Task: estimate the r2SCAN result for orthorhombic Ti2Ge3Si (C2221).
Answer: phonon contribution to the Helmholtz free energy (T = 50 K) 38 meV/atom, phonon contribution to the Helmholtz free energy (T = 100 K) 36 meV/atom, phonon contribution to the Helmholtz free energy (T = 200 K) 22 meV/atom, phonon contribution to the Helmholtz free energy (T = 298 K) -2 meV/atom, phonon contribution to the Helmholtz free energy (T = 600 K) -118 meV/atom and phonon contribution to the Helmholtz free energy (T = 1000 K) -330 meV/atom

Task: estimate the r2SCAN result for rhombohedral NaVS2 (R3m).
Answer: phonon contribution to the Helmholtz free energy (T = 50 K) 39 meV/atom, phonon contribution to the Helmholtz free energy (T = 100 K) 37 meV/atom, phonon contribution to the Helmholtz free energy (T = 200 K) 23 meV/atom, phonon contribution to the Helmholtz free energy (T = 298 K) -1 meV/atom, phonon contribution to the Helmholtz free energy (T = 600 K) -117 meV/atom and phonon contribution to the Helmholtz free energy (T = 1000 K) -329 meV/atom

Q: What does r2SCAN+rVV10 give for rhombohedral Ge2Se3 (R-3m)?
A: The phonon contribution to the Helmholtz free energy (T = 50 K) is 24 meV/atom, the phonon contribution to the Helmholtz free energy (T = 100 K) is 19 meV/atom, the phonon contribution to the Helmholtz free energy (T = 200 K) is -5 meV/atom, the phonon contribution to the Helmholtz free energy (T = 298 K) is -39 meV/atom, the phonon contribution to the Helmholtz free energy (T = 600 K) is -190 meV/atom and the phonon contribution to the Helmholtz free energy (T = 1000 K) is -450 meV/atom.

Q: What does r2SCAN give for trigonal Mg4CdS5 (P3m1)?
A: The phonon contribution to the Helmholtz free energy (T = 50 K) is 43 meV/atom, the phonon contribution to the Helmholtz free energy (T = 100 K) is 40 meV/atom, the phonon contribution to the Helmholtz free energy (T = 200 K) is 25 meV/atom, the phonon contribution to the Helmholtz free energy (T = 298 K) is 1 meV/atom, the phonon contribution to the Helmholtz free energy (T = 600 K) is -113 meV/atom and the phonon contribution to the Helmholtz free energy (T = 1000 K) is -323 meV/atom.